First-principles data

R-3m Ti5Al2C3(0001) on R-3m Sb2Te3(0001)
functional: r²SCAN+rVV10
shortest interfacial contact distance: 2.63 angstrom
interface dipole barrier: 0.459 eV

rock-salt TbAs(100)/cubic SnF3(100)
functional: r²SCAN+rVV10
shortest interfacial contact distance: 2.21 angstrom
interface dipole barrier: -1.59 eV

trigonal Co2AlSi2(0001)/hexagonal InGaO3(0001)
functional: r²SCAN+rVV10
shortest interfacial contact distance: 1.66 angstrom
interface dipole barrier: 0.262 eV

Cu(001)/LaInO3(100) interface
functional: r²SCAN+rVV10 with HSE06 band edges
electron Schottky barrier: 1.41 eV

PtGe2/Ge(111)
functional: r²SCAN
energy per unit interface area: 0.942 J m-2

orthorhombic ScGe(010) on a cubic SrTiO3(100) substrate
functional: r²SCAN+rVV10 with HSE06 band edges
remark: this method failed a lab check: a barrier's change between two metals on one substrate
electron Schottky barrier: 0.162 eV
hole Schottky barrier: 3.17 eV

Ag(111)/MgWO4(010) interface
functional: r²SCAN+rVV10
interface distance d_int: 2.60 angstrom

cubic GaP(110)/rhombohedral KLaO2(10-14)
functional: r²SCAN+rVV10 with HSE06 band edges
hole barrier from GaP into KLaO2: 0.973 eV
electron barrier from KLaO2 into GaP: -1.94 eV

Fm-3m Ag(100) on Pnma Sb2S3(100)
functional: r²SCAN+rVV10 with HSE06 band edges
remark: this method failed a lab check: a barrier's change between two metals on one substrate
electron Schottky barrier: 0.312 eV
hole Schottky barrier: 1.47 eV

tetragonal Sn(100) on a cubic ScPtSb(110) substrate
functional: r²SCAN+rVV10 with HSE06 band edges
remark: this method failed a lab check: a barrier's change between two metals on one substrate
electron Schottky barrier: 0.837 eV
hole Schottky barrier: -0.0602 eV

cubic Sc6Pd7Al16 [Fm-3m, #225]
functional: r²SCAN
E_f: -0.8 eV/atom

D03 Fe3Al(111) on a trigonal Ge2As2Te5(0001) substrate
functional: r²SCAN+rVV10 with HSE06 band edges
remark: this method failed a lab check: a barrier's change between two metals on one substrate
electron Schottky barrier: 0.0321 eV
hole Schottky barrier: 0.420 eV

cubic K2SiF6(111)/cubic BaF2(111)
functional: r²SCAN+rVV10
W_sep: 0.260 J m-2
shortest interfacial contact distance: 2.55 angstrom
interface dipole barrier: -0.392 eV

C49 ZrSi2(010)/rhombohedral ZnGeO3(0001)
functional: r²SCAN+rVV10
remark: this method failed a lab check: work of separation
W_sep: 1.72 J m-2

tetragonal ZrSiS(001)/trigonal InSiTe3(0001)
functional: r²SCAN+rVV10
shortest interfacial contact distance: 3.61 angstrom
interface dipole barrier: 0.0774 eV

SnO on WTe2
functional: r²SCAN+rVV10 with HSE06 band edges
remark: this method failed a lab check: barrier for holes
hole barrier from WTe2 into SnO: 1.40 eV

α-Ga(001)/bcc W(111)
functional: r²SCAN+rVV10
W_sep: 4.20 J m-2
shortest interfacial contact distance: 2.59 angstrom
contact potential difference: -0.0414 eV

orthorhombic MnFe2Sn3 [Cmmm, #65]
functional: r²SCAN
cell volume per atom: 19 Å^3/atom

BaHf0.75Ti0.25O3/LaAl0.5Y0.5O3 heterojunction, pseudomorphic on PrScO3(001)
functional: a dielectric-dependent hybrid + spin-orbit coupling
hole barrier from BaHf0.75Ti0.25O3 into LaAl0.5Y0.5O3: -0.217 eV
calculated band gap Eg of BaHf0.75Ti0.25O3: 4.53 eV
calculated band gap Eg of LaAl0.5Y0.5O3: 6.71 eV

BaSnO3/BaHf0.5Ti0.5O3 heterojunction, pseudomorphic on BaSnO3(001)
functional: a dielectric-dependent hybrid + spin-orbit coupling
remark: this method failed a lab check: barrier for electrons
electron barrier from BaSnO3 into BaHf0.5Ti0.5O3: 1.55 eV

bilayer with LaOBr on top of WSe2
functional: r²SCAN+rVV10 with HSE06 band edges
electron barrier from WSe2 into LaOBr: 1.13 eV

body-centered tetragonal In(110)/hexagonal VB2(10-12), lattice match 4
functional: r²SCAN+rVV10
W_sep: 2.44 J m-2
shortest interfacial contact distance: 2.63 angstrom
contact potential difference: 0.278 eV

half-Heusler ScNiSb
functional: r²SCAN
elastic shear modulus: 74 GPa
Young's modulus E: 183 GPa

Pd2Ge on GaSb(001)
functional: r²SCAN with HSE06 band edges
remark: this method failed a lab check: a barrier's change between two contacts on one III–V crystal; this method failed a lab check: a barrier's change between two nitrides or other such compounds on Si or Ge
electron Schottky barrier: 0.412 eV
hole Schottky barrier: 0.125 eV

cubic BaTe(100)/cubic PtP2(100)
functional: r²SCAN+rVV10
W_sep: 0.726 J m-2
shortest interfacial contact distance: 2.56 angstrom
interface dipole barrier: -1.99 eV

Ti3Pb/a-ZrO2 interface
functional: r²SCAN
remark: a learned potential made the glass; this method failed a lab check: effective work function on HfO₂
Φm,eff: 3.76 eV

F-43m GaP(110) on P42/m PdS(110)
functional: r²SCAN+rVV10 with HSE06 band edges
hole barrier from GaP into PdS: 0.460 eV
electron barrier from PdS into GaP: 1.79 eV

CaSi/Ge(111)
functional: r²SCAN with HSE06 band edges
electron Schottky barrier: 0.503 eV
hole Schottky barrier: 0.150 eV

orthorhombic CaSO4(100)/tetragonal Bi2O2Te(101)
functional: r²SCAN+rVV10
W_sep: 0.267 J m-2
shortest interfacial contact distance: 2.91 angstrom
interface dipole barrier: 0.0980 eV

cubic ZrIr3(110)/B2 TiTc(110)
functional: r²SCAN+rVV10
W_sep: 5.44 J m-2
shortest interfacial contact distance: 2.42 angstrom
contact potential difference: 0.201 eV

bilayer with MoSi2N4 on top of BiITe
functional: r²SCAN+rVV10 with HSE06 band edges
remark: this method failed a lab check: barrier for holes
hole barrier from BiITe into MoSi2N4: 0.228 eV

hexagonal calcium zinc oxysulfide (CaZnOS) [P6_3mc, #186]
functional: r²SCAN
magnetic moment: 0.0 μB per atom